{"formula": "Al(acac) adsorbed on Mo(111)", "case": "acac: acetylacetonate", "xc": "optB88-vdW//rev-vdW-DF2", "remark": "the same calculation in rev-vdW-DF2 missed its lab check", "formation energy referenced to solid Al and gas-phase CH4, H2O and H2 [eV]": 0.85}
{"formula": "star-C4 adsorbed on Ru(0001)", "case": "star-C4: three bare carbon atoms around a fourth", "xc": "optB88-vdW//rev-vdW-DF2", "remark": "the same calculation in rev-vdW-DF2 missed its lab check", "formation energy w.r.t. CH4(g) + H2(g) [eV]": 6.28}
{"formula": "CH3CCHCCH2 on the mixed nickel/silicon-terminated NiSi (111) surface", "xc": "rev-vdW-DF2", "remark": "this method missed its lab check", "formation energy w.r.t. CH4(g) + H2(g) [eV]": 4.01}
{"formula": "interstitial N2 in amorphous InGaZnO_x (In:Ga:Zn = 2:1:1)", "case": "EF = E_CBM, with respect to N2(g), site bordering a void, geometry at charge 0: N2 molecule, both N atoms without metal bonds", "xc": "hybrid DFT (HSE06)", "remark": "a learned potential made the glass; not checked against measurements; without dispersion; one site in one model", "formation energy of the defect in the 0 charge state [eV]": 1.41}
{"formula": "CH3O on the mixed aluminum/scandium-terminated Al3Sc (111) surface", "xc": "RPBE//rev-vdW-DF2", "remark": "the same calculation in rev-vdW-DF2 missed its lab check", "ΔEf (vs. CH4(g), H2O(g), H2(g)) [eV]": 0.22}
{"formula": "an O vacancy near the interface of amorphous Al2O3 on bixbyite In2O3(001)", "case": "1.9 Å into the amorphous Al2O3 from interface 2, at a site bonded to 3 Al, Fermi level at the VBM of bixbyite In2O3, against O2 molecules", "xc": "hybrid DFT (HSE06)", "remark": "one site in one model; a lower structure may be missing; not checked against measurements", "formation energy, charge state +2 [eV]": -3.02}
{"formula": "CH3N(CH3)NH on the mixed nitrogen/titanium-terminated TiN (100) surface", "xc": "rev-vdW-DF2", "remark": "this method missed its lab check", "ΔEf (vs. CH4(g), NH3(g), H2(g)) [eV]": 2.29}
{"formula": "chain-C6 adsorbed on Si-terminated tetragonal WSi2(112)", "case": "chain-C6: a chain of bare carbon atoms", "xc": "optB88-vdW//rev-vdW-DF2", "remark": "the same calculation in rev-vdW-DF2 missed its lab check", "formation energy w.r.t. CH4(g) + H2(g) [eV]": 9.87}
{"formula": "OOH(ads) on Ir(111)", "xc": "r2SCAN+rVV10//rev-vdW-DF2", "remark": "the same calculation in rev-vdW-DF2 missed its lab check; some starts fell apart, so it may be short-lived", "formation energy w.r.t. H2O(g) + H2(g) [eV]": 3.35}
{"formula": "CHNCHO adsorbed on Cu(111)", "xc": "rev-vdW-DF2", "remark": "this method missed its lab check", "energy of formation from CH4(g), NH3(g), H2O(g) and H2(g) [eV]": 4.34}
{"formula": "AlH(CH3)2Br on Al-terminated gamma-TiAl(110)", "xc": "optB88-vdW//rev-vdW-DF2", "remark": "the same calculation in rev-vdW-DF2 missed its lab check; a bond is so stretched that an adsorbate may be little more than its pieces; some starts fell apart, so it may be short-lived", "formation energy referenced to solid Al and gas-phase HBr, CH4 and H2 [eV]": -1.44}
{"formula": "SiH2OH adsorbed on W(110)", "xc": "optB88-vdW//rev-vdW-DF2", "remark": "the same calculation in rev-vdW-DF2 missed its lab check", "ΔEf (vs. H2O(g), SiH4(g), H2(g)) [eV]": -2.94}
{"formula": "Rh(cyclo[CCH2CH2CHCHCH2CH2CH]) adspecies on the (211) surface of rhodium", "xc": "r2SCAN+rVV10//rev-vdW-DF2", "remark": "the same calculation in rev-vdW-DF2 missed its lab check; the slab's lower magnetic state isn't used", "ΔEf (vs. Rh(s), CH4(g), H2(g)) [eV]": 6.66}
{"formula": "Al(Me-amd)(CH3)/RhAl(110) (Al/Rh termination)", "case": "Me-amd: N,N'-dimethylacetamidinate", "xc": "rev-vdW-DF2", "remark": "this method missed its lab check", "formation energy referenced to solid Al and gas-phase CH4, NH3 and H2 [eV]": 2.08}
{"formula": "Ti(cyclo[CCHCHCHCH]) adsorbed on Si-terminated TiSi(210) (axes b < c < a)", "xc": "rev-vdW-DF2", "remark": "this method missed its lab check", "ΔEf (vs. Ti(s), CH4(g), H2(g)) [eV]": 4.65}
{"formula": "CH3C(O)O(ads) on Co(0001)", "xc": "RPBE//rev-vdW-DF2", "remark": "the same calculation in rev-vdW-DF2 missed its lab check", "ΔEf (vs. CH4(g), H2O(g), H2(g)) [eV]": 2.39}
{"formula": "Cl on O's site in amorphous In-Ga-Zn oxide (In:Ga:Zn = 2:3:1)", "case": "at an O site originally bonded to Ga at 1.94 Å, Ga at 2.06 Å, In at 2.23 Å, In at 2.37 Å, Fermi level at the conduction band minimum, against ½Cl2 and ½O2", "xc": "DD-PBE0", "remark": "a learned potential made the glass; not checked against measurements; one site in one model", "formation energy of the defect in the +1 charge state [eV]": 2.54}
{"formula": "peroxo species hosting self-trapped holes (charge state +2) in amorphous In-Ga-Zn-O (cation composition 1:3:6)", "case": "on atoms within a few Å of an O site at the top of the valence band, originally bonded to Ga at 1.86 Å, Zn at 1.92 Å, In at 2.11 Å, Fermi level at the conduction band minimum, against the perfect film", "xc": "DD-PBE0", "remark": "a learned potential made the glass; not checked against measurements, and a related check on crystals missed; one site in one model", "formation energy of the defect in the +2 charge state [eV]": 5.30}
{"formula": "interstitial F in amorphous In-Ga-Zn oxide (In:Ga:Zn = 1:3:2)", "case": "at a site where it rests at charge -1 as a fluoride ion, with F bonded to Zn at 2.04 Å, Ga at 2.20 Å, In at 2.51 Å, Fermi level at the conduction band minimum, against ½F2", "xc": "DFT (r2SCAN)", "remark": "a learned potential made the glass; not checked against measurements; one site in one model; includes a lasting rearrangement of the glass", "formation energy of the defect in the -1 charge state [eV]": -3.65}
{"formula": "fluorine substituting for oxygen in amorphous gallium zinc oxide with Ga:Zn = 1:5", "case": "O site initially coordinated by four Zn (1.89, 1.94, 1.96, 2.19 Å), Fermi level at the CBM, chemical potentials from ½F2 and ½O2", "xc": "DFT (r2SCAN)", "remark": "a learned potential made the glass; not checked against measurements; one site in one model", "formation energy of the defect in the +1 charge state [eV]": -1.05}
{"formula": "one added water molecule (whole or as two hydroxyls) in amorphous In-Zn oxide (In:Zn = 1:2)", "case": "at a site beside a void where it rests at charge 0 as two hydroxyls, with O bonded to Zn at 1.99 Å, In at 2.18 Å, In at 2.36 Å, and O bonded to In at 2.20 Å, In at 2.21 Å, Zn at 2.46 Å, Fermi level at the conduction band minimum, against water vapour", "xc": "DD-PBE0", "remark": "a learned potential made the glass; not checked against measurements, and a related check on crystals missed; without dispersion; one site in one model", "formation energy of the defect in the 0 charge state [eV]": -1.19}
{"formula": "H_O in a-InGaZnO4 (cooling rate 270 K/ps)", "case": "site-averaged, Fermi level at the conduction band minimum (n-type limit), ½O2 and ½H2 references", "xc": "HISS", "remark": "a learned potential made the glass; not checked against measurements", "formation energy of the defect in the +1 charge state [eV]": 3.76}
{"formula": "AlBr2 adspecies on the Al termination of Al3Ta(110)", "xc": "rev-vdW-DF2", "remark": "this method missed its lab check", "ΔEf (vs. Al(s), HBr(g), H2(g)) [eV]": -3.36}
{"formula": "Co(CH3CH(CH3)NCHCNCH(CH3)CH3)(iPr-dad) adsorbed on Co/Si-terminated CoSi(100)", "case": "iPr-dad: 1,4-diisopropyl-1,4-diazabutadiene", "xc": "r2SCAN+rVV10//rev-vdW-DF2", "remark": "the same calculation in rev-vdW-DF2 missed its lab check; the energy of spin polarization is rev-vdW-DF2's; the slab's lower magnetic state isn't used", "formation energy referenced to solid Co and gas-phase CH4, NH3 and H2 [eV]": 13.91}